First-principles data

| Crystal | Symmetry | Case | Theory | Remark | Result |
|---|---|---|---|---|---|
| H-covered InN(000-1) | - | reaction SiH4(g) + H* → SiH3* + H2(g) (exchange with a surface group; the molecule's H atom bonds to the surface group's H atom, and the rest of the molecule stays on the surface) at a surface N atom, H on three top atoms in four, 1.30 nm² cell | r²SCAN+rVV10 | not checked against measurements | E_ads before reaction (negative = bound) -0.66 eV; reaction energy ΔE, separated reactants → separated products -0.42 eV; energy of the adsorbed products relative to the separated reactants, before desorption -0.51 eV; energy needed to release the adsorbed product into the gas phase 0.10 eV |
| BaZrO3 (perovskite, 8 f.u. cell, 4 Hf in place of Zr) | - | one quasi-random cell, stress-free, space group P42/mmc | HSE06 on r²SCAN+rVV10 geometries | not checked against measurements | theoretical bandgap energy 4.91 eV |
| a-InGaO (In:Ga = 1:5) | - | O atom (bonded to 4 Ga; 2.24 Å from the defect) at an O vacancy (charge +2; the missing O was bonded to 3 Ga; nearest metals Ga at 1.6 Å, Ga at 2.0 Å, Ga at 2.1 Å, In at 2.9 Å and Ga at 3.6 Å) | DFT (r2SCAN) | not checked against measurements; a learned potential made the glass; without the cell's charged background, about 0.2 eV higher per unit of positive charge; with the core hole its sign may differ | O 1s binding energy shift without final-state effects, relative to the O average in the defect-free film 1.03 eV; initial-state chemical shift of the O 1s XPS binding energy from the same atom's defect-free value 0.68 eV |
| clean C54 TiSi2(001) surface | - | surface Si atom (bonded to Si and 2 Ti, and to O and C of the adsorbate; 0.2 Å below the adsorbate-free surface's top heavy atom) beside reacted Mo(CO)6 (split into C6MoO5 (on Si and Ti) and O (on Si and Ti)), coverage 0.64 per nm² | PBEsol ΔSCF on r²SCAN+rVV10 geometries | its lab check passed, but had no case like this; the thin slab distorts; the surface is metastable, as it has a lower form; other products may be lower | Si 2p3/2 core-level binding energy (CLBE, Fermi-level reference, aligned to one measured peak) 100.17 eV; ΔEB(Si 2p3/2) relative to the substrate line 1.01 eV |
| (101) surface of α-cristobalite SiO2 with 4.9 Q³ silanols/nm² | - | band of the Si-O stretch of OH bonded to Si (mixed with the motion of the slab's own bonds; the lower in wavenumber of 2 such; 2 modes per cell) at the reacting site after the step O-SiMe3* + SiCl4 → O-SiCl3* + SiMe3Cl (earlier: SiMe3(NMe2) binds at O-H and loses NMe2 as HNMe2), 1.6 nm² cell | DFT (PBEsol) | not checked against measurements; the product may have lower forms; rough, from few k-points | in-plane IR intensity per cell (x + y) 35 km/mol |
| solid Mg2(hmds)2(C7H12N3)2 (C7H12N3 has SMILES C1CN=C2[N-]CCCN2C1) | - | molecular crystal, space group Pbca, 4 formula units per primitive cell, an ordered model of a disordered crystal | rev-vdW-DF2 | - | ρ 1.188 g cm⁻³; lattice constant along the shortest cell axis 12.179 angstrom; second-smallest lattice parameter, median(a, b, c) 16.606 angstrom; maximum cell length 17.852 angstrom |
| N penetration into Al-terminated θ-CuAl2(001) | - | the most weakly bound atom of an adsorbed layer of 9.6 N atoms/nm² (7 per cell), with the others left on the surface, from its most stable site up to 2.15 Å deep to that 2.15 to 5 Å deep | r²SCAN+rVV10 on rescaled rev-vdW-DF2 geometries | not checked against measurements; the layer reconstructs the surface, and other reconstructions may be lower; a whole plane shifted sideways, so it may depend on the slab's size; metastable, as a structure with another adatom moved lies lower; the saddle leads to a state with another adatom moved; not the effective barrier, as the route passes a lower minimum that would trap the atom | transition-state energy relative to the initial state, excluding zero-point energy 1.60 eV |
| O vacancy with added H and F near the interface of monoclinic HfO2(001) on amorphous SiO2 | - | 0.2 Å into the monoclinic HfO2 from interface 1 | hybrid DFT (HSE06) | one site in one model; includes a wider rearrangement of the stack; this method missed its lab check | defect level (+2/0) measured from the valence band edge of monoclinic HfO2 3.28 eV |
| dissociation of WOCl4* into WCl4* and O* on the Si-terminated (112) surface of tetragonal WSi2 precovered with 12.1 O atoms/nm² | - | 1.24 nm² cell | RPBE//rev-vdW-DF2 | the barrier may be far too high, as the path may not begin at the reactant's lowest pose; the surface itself rearranges; the layer rearranges into a higher form than its reference, and a lower one may exist; may include a further rebuilding of the surface | transition-state energy relative to the gas-phase reactant 3.10 eV |
| gaseous TeMePh | - | name: methyl(phenyl)tellurium | binary-encounter-Bethe (BEB) theory on G0W0 levels//ωB97X-D3(BJ) | not checked against measurements | electron-impact total ionization cross section (TICS) at 8 eV 0.228 Å²; electron-impact total ionization cross section (TICS) at 10 eV 1.17 Å²; electron-impact total ionization cross section (TICS) at 12 eV 2.79 Å²; electron-impact total ionization cross section (TICS) at 15 eV 5.66 Å²; electron-impact total ionization cross section (TICS) at 20 eV 10.8 Å²; electron-impact total ionization cross section (TICS) at 30 eV 17.7 Å² |
| pristine Cu(100) surface | - | reaction WCl5 → WCl4* + Cl* (dissociative adsorption), 1.01 nm² cell | rev-vdW-DF2//r²SCAN+rVV10 | not checked against measurements | E_ads before reaction (negative = bound) -2.46 eV; energy of the product relative to the separated reactants -2.42 eV; reaction energy relative to the separated reactants, product at the best site found -2.81 eV |
| amorphous Al2O3 with a surface OH density of 7.2 nm⁻² | - | C atom (in a molecule with no bond to the surface; bonded to H, 2 C and Ru; C-C 1.41 to 1.42 Å, C-Ru 2.25 Å; one of 6 alike) of intact adsorbed (benzene)(1,3-cyclohexadiene)ruthenium, coverage 0.90 per nm² | HSE06 ΔSCF on r²SCAN+rVV10 geometries | not checked against measurements; one small patch, and a learned potential made the glass; the surface is metastable, as it has a lower form | core-level C 1s binding-energy shift (relative to C bonded to H, 2 C and Ru in gaseous Ru(C6H6)(chd), a mean over 6 such atoms) -0.51 eV |
| nonpolar o-phase (Pbcn) ZrO2 (111) film with 5 layers of metal ions and vacuum on both sides | - | indexed on a 5.0 × 5.6 × 5.2 Å cell, with 1 HF taken up on each face per 48 Å² cell | r²SCAN+rVV10 | not checked against measurements; the Pbcn crystal isn't quite a minimum; it may have no barrier to the lower form; sensitive to the arrangement of H; only metastable | mean Bader charge of the cations in cation layer 1 from the higher-vacuum-level face 2.67 e; mean Bader charge of the cations in cation layer 2 from the higher-vacuum-level face 2.68 e; mean Bader charge of the cations in cation layer 3 from the higher-vacuum-level face 2.68 e; mean Bader charge of the cations in cation layer 4 from the higher-vacuum-level face 2.68 e; mean Bader charge of the cations in cation layer 5 from the higher-vacuum-level face 2.67 e |
| gaseous GeCl4(py) | - | name: tetrachloro(pyridine)germanium | G0W0@ωB97X-D3(BJ)//ωB97X-D3(BJ) | not checked against measurements | ionization energy of occupied level 19, counted from the highest, degenerate levels grouped 21.4 eV; ionization energy of occupied level 20, counted from the highest, degenerate levels grouped 24.1 eV; ionization energy of occupied level 21, counted from the highest, degenerate levels grouped 25.0 eV; ionization energy of occupied level 22, counted from the highest, degenerate levels grouped 25.0 eV; ionization energy of occupied level 23, counted from the highest, degenerate levels grouped 25.1 eV; ionization energy of occupied level 24, counted from the highest, degenerate levels grouped 26.0 eV |
| Pt2Si | I4/mmm | self-supporting film (orientation (101), thickness 0.66 nm), 6 atomic layers, both faces Pt-terminated and cut 0.82 Å above the next Si layer | DFT (r2SCAN) | not checked against measurements | E − E_bulk per atom at 0 K 0.404 eV per atom; excess energy normalized by the nominal surface area at 0 K 1.38 J/m^2 |
| baddeleyite-type HfO2 | - | tin–barium complex (Sn_Hf–Ba_Hf), charge -1, spin 1/2, about C1 symmetry, nucleus: Hf with 7 O at 1.98 to 2.34 Å, 2.23 Å from the atom with the most spin | hybrid DFT (HSE06) | - | net spin within the atom's Voronoi cell -0.014 electrons; s contribution to the site's PAW-sphere spin magnetisation -0.001 electrons; spin-up minus spin-down p occupation in the atom's PAW sphere -0.001 electrons; d-projected spin magnetization within the atom's PAW sphere -0.013 electrons |